Calculated properties

We ran DFT (LDA) on D0a Cu3Al and found that its electronic density of states near the Fermi level (within about 0.2 eV) is 0.320 states/eV per atom.

When cubic TiTaRu2 (space group #225) (at 3 GPa) is calculated with revPBE (remark: doubtful), the electronic density of states near the Fermi level (within about 0.2 eV) is 0.870 states/eV per atom.

We ran DFT (r2SCAN) on trigonal SrHg2As2 (space group #164) and found that its electronic density of states near the Fermi level (within about 0.2 eV) is 0.064 states/eV per atom.

We ran SCAN on NiAs-type MoN (space group #194) (+1% biaxial strain in the (0001) plane) and found that its electronic density of states near the Fermi level (within about 0.2 eV) is 0.465 states/eV per atom and its average electron speed at the Fermi level is 7.080 10⁵ m/s.

When a two-dimensional structure of GaSbTe3 is calculated with DFT (PBE), the electronic density of states near the Fermi level (within about 0.2 eV) is 0.414 states/eV per atom.

When orthorhombic AuSbSSe (space group #38) (at 2 GPa) is calculated with SCAN, the electronic density of states near the Fermi level (within about 0.2 eV) is 0.227 states/eV per atom and the average electron speed at the Fermi level is 8.828 10⁵ m/s.

When a two-dimensional structure of CuO is calculated with DFT (PBEsol) (remark: doubtful: a missing or small moment may come from starting with too little spin, or none), the electronic density of states near the Fermi level (within about 0.2 eV) is 0.454 states/eV per atom.

When cubic Sc3PbC (space group #221) is calculated with WC, the electronic density of states near the Fermi level (within about 0.2 eV) is 0.522 states/eV per atom.

When tetragonal MnNiZn2 (space group #123) is calculated with DFT (PBEsol), the electronic density of states near the Fermi level (within about 0.2 eV) is 0.601 states/eV per atom, the average electron speed at the Fermi level is 4.113 10⁵ m/s, the near-E_F spin polarization is -35.86 % and the largest single-site spin moment (m_max) is 2.622 μB.

We ran WC on hexagonal YRu3GaBi (space group #187) and found that its electronic density of states near the Fermi level (within about 0.2 eV) is 1.151 states/eV per atom and its largest single-site spin moment (m_max) is 0.000 μB.

We ran DFT (PBE) on a two-dimensional structure of Ge2PbC3 (+2.4% biaxial strain in its plane) and found that its electronic density of states near the Fermi level (within about 0.2 eV) is 0.154 states/eV per atom.

We ran DFT (LDA) on CoNiGeSi (space group Pmmm) (at 6 GPa) and found that its electronic density of states near the Fermi level (within about 0.2 eV) is 0.555 states/eV per atom and its average electron speed at the Fermi level is 4.747 10⁵ m/s.

When rhombohedral CdAl (space group #166) is calculated with DFT (r2SCAN), the electronic density of states near the Fermi level (within about 0.2 eV) is 0.304 states/eV per atom.

We ran DFT (PBEsol) on trigonal Cu2ZrP2 (space group #164) (+1.6% biaxial strain in the (0001) plane, other dimensions held) and found that its electronic density of states near the Fermi level (within about 0.2 eV) is 0.140 states/eV per atom, its energy difference ΔE with respect to the unstrained lattice is 7.634 meV per atom and its average in-plane stress (σ_xx + σ_yy)/2 (tensile > 0) is 5.157 GPa.

When tetragonal AgCuAl2 (space group #99) is calculated with PBE+SOC, the electronic density of states near the Fermi level (within about 0.2 eV) is 0.351 states/eV per atom.

When tetragonal TiTaO4 (space group #115) (at 4 GPa) is calculated with LAK, the electronic density of states near the Fermi level (within about 0.2 eV) is 0.358 states/eV per atom, the near-E_F spin polarization is 80.49 % and the largest single-site spin moment (m_max) is 0.811 μB.

When trigonal SbGaNAs (space group #156) is calculated with DFT (r2SCAN), the electronic density of states near the Fermi level (within about 0.2 eV) is 0.295 states/eV per atom.

We ran DFT (r2SCAN) on cubic TaC (at 3 GPa) and found that its electronic density of states near the Fermi level (within about 0.2 eV) is 0.298 states/eV per atom and its average electron speed at the Fermi level is 10.13 10⁵ m/s.

We ran DFT (LDA) on hexagonal Pt2Ge (space group #194) (on the lattice of Co2Ge) and found that its electronic density of states near the Fermi level (within about 0.2 eV) is 0.403 states/eV per atom.

When AlW3Mo4 (space group P2) (+3.6% shear strain between [010] and [100]) is calculated with r2SCAN+rVV10, the electronic density of states near the Fermi level (within about 0.2 eV) is 0.514 states/eV per atom.

When tetragonal Cu2MnGaSe4 (space group #82) (+1.6% biaxial strain in the (001) plane, other dimensions held) is calculated with DFT (PBE), the electronic density of states near the Fermi level (within about 0.2 eV) is 0.363 states/eV per atom, the near-E_F spin polarization is 98.46 %, the largest single-site spin moment (m_max) is 3.980 μB, the energy difference ΔE with respect to the unstrained lattice is 4.157 meV per atom and the average in-plane stress (σ_xx + σ_yy)/2 (tensile > 0) is 1.846 GPa.

When monoclinic Tl2Ga2SbBi3 (space group #6) (on the lattice of In2Ga2SbBi3) is calculated with DFT (PBEsol) (remark: doubtful: the k-mesh, or the interpolation on it, may be too coarse), the electronic density of states near the Fermi level (within about 0.2 eV) is 0.344 states/eV per atom.

When trigonal FePtNi4 (space group #156) (+0.5% biaxial strain in the (0001) plane) is calculated with DFT (PBEsol), the electronic density of states near the Fermi level (within about 0.2 eV) is 1.425 states/eV per atom, the near-E_F spin polarization is -73.55 %, the largest single-site spin moment (m_max) is 2.525 μB, the energy difference ΔE with respect to the unstrained lattice is 0.870 meV per atom and the average in-plane stress (σ_xx + σ_yy)/2 (tensile > 0) is 2.127 GPa.

We ran DFT (PBEsol) on cubic VN (space group #216) and found that its electronic density of states near the Fermi level (within about 0.2 eV) is 0.976 states/eV per atom, its average electron speed at the Fermi level is 2.442 10⁵ m/s and its relative energy (rocksalt phase = 0) is 206.0 meV per atom.